{"compound": "BaPbMn2O6", "space_group": "P6_3/mmc", "method": "PBE", "shear modulus G [GPa]": 59.6, "modulus of elasticity in tension [GPa]": 154}